{"compound": "the reaction Rh(EtCp)(chd)* → Rh(EtCp)* + chd* on Rh(100)", "system": "chd: 1,3-cyclohexadiene", "method": "r2SCAN+rVV10//rev-vdW-DF2", "remark": "the same calculation in rev-vdW-DF2 missed its lab check; the path may rise further; only an estimate, as no saddle converged", "reaction barrier measured from the adsorbed reactant [eV]": 0.20, "energy of the activated complex relative to the reactant in the gas phase [eV]": -2.13}
{"compound": "amorphous In-Ga mixed oxide with a molar In-to-Ga ratio of 3:1", "system": "O atom (neighbours In at 2.11 Å (which has 5 O), In at 2.14 Å (5 O), In at 2.25 Å (5 O), In at 2.55 Å (5 O); 2.35 Å from the defect) at an O vacancy (charge +2; the missing O was bonded to 3 In; nearest metals In at 2.2 Å, In at 2.3 Å, In at 2.4 Å, Ga at 3.6 Å and Ga at 3.8 Å), 1 eV broadening, energies calibrated against the measured ZnO peak", "method": "LAK with a full core hole on r2SCAN geometries", "remark": "such values missed their lab check; a learned potential made the glass; includes a lasting rearrangement of the glass", "O K-edge onset energy (σ = 0.25 Mb) [eV]": 531.44, "center of mass of the O K-edge XAS spectrum between 528 and 548 eV [eV]": 537.86, "photon energy of the 1st of 2 absorption maxima at the oxygen K edge [eV]": 533.0, "position of the 2nd of 2 oxygen K-edge absorption peaks [eV]": 539.1}
{"compound": "MgZnO2", "space_group": "Pmc21", "system": "Sn on Zn's site, an ordered alloy", "method": "r2SCAN with HSE06 band edges", "remark": "an unsure finite-size correction", "ZPL energy for hole capture by the +1 charge state [eV]": 2.70, "relaxation energy E_rel (hole capture, initial charge +1) [eV]": 0.78, "average phonon energy for hole capture in charge state +1 [meV]": 69, "lower bound on the electron–phonon coupling strength (Huang–Rhys S) for hole capture at defect charge +1": 11.3, "classical activation energy for non-radiative capture of a hole by the defect with charge +1 [eV]": 1.18, "PL band width W(300 K) for hole capture by the +1 state [eV]": 0.59}
{"compound": "antipolar orthorhombic (Pbca) HfO2 with Y on 6.25% of the cation sites and H on 3.12% of the anion sites", "system": "stress-free, one quasi-random Hf30Y2O62H2 cell", "method": "r2SCAN+rVV10", "remark": "not checked against measurements", "calculated VBM–CBM gap (counting any defect levels) [eV]": 4.8}
{"compound": "rearranged, initially bare monoclinic ZrO2(001) surface at an adsorbed HF coverage of 2.8 nm⁻²", "system": "periodic surface cell, 1.07 nm² in area", "method": "r2SCAN+rVV10", "remark": "a rebuilt layer, which a real surface needn't reach; from a provisional projection", "ICOHP(H-O), mean for added H bonded to 1 O [eV]": -9.31, "avg. H-O bond order from ICOBI, added H on 1 O": 0.76}
{"compound": "the reaction CH3NHCCH* → CH3NCCH* + H* on Al/Cu-terminated θ-CuAl2(101)", "method": "optB88-vdW//rev-vdW-DF2", "remark": "not checked against measurements", "reaction energy relative to isolated adsorbed species, without coadsorbate interactions [eV]": 0.21}
{"compound": "ordered In0.5Al0.5P", "space_group": "No. 115", "system": "Cd dopant on an Al site", "method": "r2SCAN with HSE06 band edges", "remark": "may be too deep; only probably shallow; this method missed its lab check", "ε(0/-1) − E_v [eV]": 0.10, "E_c − ε(0/-1) [eV]": 2.16}
{"compound": "SiH2I on Si-terminated IrSi(011) (cell axes b < a < c) pre-covered with 5.1 F/nm²", "system": "slab area 1.57 × 10⁻¹⁴ cm² per cell", "method": "rev-vdW-DF2", "remark": "a bond is so stretched that an adsorbate may be little more than its pieces; an adsorbed state may be short-lived", "net Bader charge of the adsorbate [e]": 1.08, "change in surface work function after adsorption [eV]": -0.63, "maximum harmonic vibrational wavenumber of the adsorbate [cm⁻¹]": 2172}
{"compound": "Mo3Al", "space_group": "No. 223", "system": "Y diffusion by exchange with a vacancy, Mo-site substitutional–vacancy pair, vacancy also on the Mo site", "method": "r²SCAN", "remark": "this method missed its lab check", "extrinsic diffusion activation energy (fixed vacancy concentration) [eV]": 2.95}
{"compound": "(100)-oriented MgO with a clean surface", "system": "ligand transfer O* + COF2 → O-COF* + F*, which hands F to a top Mg atom (originally bonded to 5 O), periodic surface cell, 1.41 nm² in area", "method": "r2SCAN+rVV10", "ZPE correction to the adsorption energy before reaction [eV]": 0.03, "zero-point energy correction to the reaction energy, from separated reactants to product [eV]": 0.03}
{"compound": "pristine Mo(110)", "system": "band of the symmetric C-H stretch of CH3 bonded to Ga (one mode per cell) at the reacting site after the step GaMe3 → GaMe2* + Me*, computational cell 1.1 nm² in area", "method": "PBEsol", "remark": "such values missed their lab check in r2SCAN+rVV10; the product may have lower forms", "harm. freq. [cm⁻¹]": 2954}
{"compound": "interstitial H near the interface of SiO2 on Ge(001)", "system": "0.4 Å into the amorphous SiO2 from interface 2, bonded to 1 O at charge +1, bonded to 1 O at charge -1", "method": "r²SCAN", "remark": "one site in one model; one charge is only metastable; includes a wider rearrangement of the stack; its rebonding leaves an atom further out short of a bond; the H stays a proton, with its electrons on the stack's own atoms; its depth differs with its charge; the same calculation in HSE06 missed its lab check", "+1/-1 CTL with respect to the VBM of Ge [eV]": 0.27, "0/-1 CTL with respect to the VBM of Ge [eV]": -0.13}
{"compound": "zircon-type ZrSiO4", "system": "Au dopant on a Zr site", "method": "HSE06", "remark": "a charge may not be stable; the carriers may be the host's own", "q_max (stable charge states) [e]": 3}
{"compound": "beta-Si3N4", "space_group": "No. 176", "system": "Bi dopant on a Si site, charge state -2, total spin 1/2, point group approx. Cs", "method": "r2SCAN on HSE06 geometries", "summed spin population Σρ(Bi) [electrons]": 0.49, "summed spin population Σρ(N) [electrons]": 0.42, "summed spin population Σρ(Si) [electrons]": 0.09}
{"compound": "amorphous Ga-Zn mixed oxide with a molar Ga-to-Zn ratio of 1:5", "system": "H atom (neighbours Zn at 1.67 Å (which has 3 O), Zn at 1.75 Å (3 O); nearest O at 2.67 and 2.69 Å) at an O vacancy holding one H (charge +1; as H on metal; the missing O was bonded to 5 Zn; nearest metals Zn at 2.1 Å, Zn at 2.1 Å, Zn at 2.4 Å, Zn at 2.4 Å and Zn at 2.8 Å)", "method": "HSE06 on r2SCAN geometries", "remark": "such values missed their lab check, which had only other elements; a learned potential made the glass", "²H C_Q [MHz]": -0.038, "asymmetry parameter η of the electric field gradient tensor": 0.75}
{"compound": "INT3 species formed when aqueous H3PO4 cleaves the Si-N bond of the silicon nitride cluster model SiF3-NHSiH3", "system": "4 further explicit waters, etchant at 1 mol/L, associative path; at this point: adduct", "method": "ωB97M-V/SMD//B3LYP-D4", "Wiberg bond order (WBO) of the silicon–nitrogen bond to the leaving group": 0.45, "IAO atomic charge at the Si centre [e]": 1.93, "leaving N atom charge (IAO) [e]": -0.94}